DFT results

According to phonons at Γ and the response to a field (r²SCAN+rVV10), orthorhombic KCu<sub>2</sub>VTe<sub>4</sub> [Ama2] (temperature: 600, bands: hse06, carriers: holes, doping: 19) has a static permittivity entered in the AMSET transport calculation of 15.4 and an effective polar-mode energy E<sub>po</sub> of 9 meV.
At the phonons at Γ and the response to a field (r²SCAN+rVV10) level, Bi4Te5S [R-3m] (temperature: 300, bands: hse06, carriers: electrons, doping: 19) shows a static permittivity entered in the AMSET transport calculation of 69.4 and an effective polar-mode energy E<sub>po</sub> of 19 meV.
According to phonons at Γ and the response to a field (r²SCAN+U), rhombohedral Cu<sub>3</sub>AuO<sub>2</sub> [R-3m] (temperature: 600, bands: hse06, carriers: holes, doping: 19) has a static permittivity entered in the AMSET transport calculation of 8.6 and an effective polar-mode energy E<sub>po</sub> of 30 meV.
At the phonons at Γ and the response to a field (r²SCAN) level, tetragonal Mg<sub>3</sub>BN<sub>3</sub> (magnesium boronitride) [P4/mmm] shows a static permittivity entered in the AMSET transport calculation of 13.2 and an effective polar-mode energy E<sub>po</sub> of 66 meV.
According to phonons at Γ and the response to a field (r²SCAN), monoclinic Se<sub>8</sub>S [C2] (temperature: 600, bands: hse06, carriers: holes, doping: 19) has a static permittivity entered in the AMSET transport calculation of 8.2 and an effective polar-mode energy E<sub>po</sub> of 11 meV.
At the phonons at Γ and the response to a field (r²SCAN) level, SiC [R-3m] (temperature: 900, bands: hse06, carriers: holes, doping: 19) shows a static permittivity entered in the AMSET transport calculation of 8.1 and an effective polar-mode energy E<sub>po</sub> of 33 meV.
At the phonons at Γ and the response to a field (r²SCAN+rVV10) level, cubic YRhTe [F-43m] (temperature: 600, carriers: holes, doping: 19) shows a static permittivity entered in the AMSET transport calculation of 18.7 and an effective polar-mode energy E<sub>po</sub> of 23 meV.
According to phonons at Γ and the response to a field (r²SCAN), MgZn2As2 [P-3m1] (temperature: 600, bands: hse06, carriers: electrons, doping: 19) has a static permittivity entered in the AMSET transport calculation of 28.8 and an effective polar-mode energy E<sub>po</sub> of 30 meV.
According to phonons at Γ and the response to a field (r²SCAN+U), Cd2NiO4 [P4122] (temperature: 600, bands: hse06, carriers: holes, doping: 19) has a static permittivity entered in the AMSET transport calculation of 16.4 and an effective polar-mode energy E<sub>po</sub> of 35 meV.
At the phonons at Γ and the response to a field (r²SCAN) level, ZB gallium(III) arsenide shows a static permittivity entered in the AMSET transport calculation of 13.6 and an effective polar-mode energy E<sub>po</sub> of 36 meV.
At the phonons at Γ and the response to a field (r²SCAN+rVV10) level, rhombohedral LaY<sub>3</sub>Rh<sub>3</sub>PtSbTe<sub>3</sub> [R3m] shows a static permittivity entered in the AMSET transport calculation of 20.8 and an effective polar-mode energy E<sub>po</sub> of 21 meV.
At the phonons at Γ and the response to a field (r²SCAN+rVV10) level, monoclinic ordered CdSb<sub>0.25</sub>P<sub>0.75</sub> [Pc] (temperature: 600, bands: hse06, carriers: holes, doping: 19) shows a static permittivity entered in the AMSET transport calculation of 25.6 and an effective polar-mode energy E<sub>po</sub> of 14 meV.
At the phonons at Γ and the response to a field (r²SCAN+rVV10) level, rhombohedral NaLaSn<sub>3</sub>Te<sub>5</sub> [R3m] (temperature: 600, bands: hse06, carriers: electrons, doping: 19) shows a static permittivity entered in the AMSET transport calculation of 46.4 and an effective polar-mode energy E<sub>po</sub> of 16 meV.
According to phonons at Γ and the response to a field (r²SCAN+rVV10), trigonal HgW<sub>2</sub>Se<sub>4</sub> [P-3m1] (temperature: 600, bands: hse06, carriers: electrons, doping: 19) has a static permittivity entered in the AMSET transport calculation of 13.4 and an effective polar-mode energy E<sub>po</sub> of 17 meV.
According to phonons at Γ and the response to a field (r²SCAN), tetragonal AgCuB<sub>2</sub>Se<sub>4</sub> [I-4] (temperature: 900, bands: hse06, carriers: holes, doping: 19) has a static permittivity entered in the AMSET transport calculation of 10.2 and an effective polar-mode energy E<sub>po</sub> of 32 meV.
According to phonons at Γ and the response to a field (r²SCAN+rVV10), tetragonal ordered TlIn<sub>0.5</sub>Ga<sub>0.5</sub>Te<sub>2</sub> [P4/nbm] has a static permittivity entered in the AMSET transport calculation of 32.6 and an effective polar-mode energy E<sub>po</sub> of 9 meV.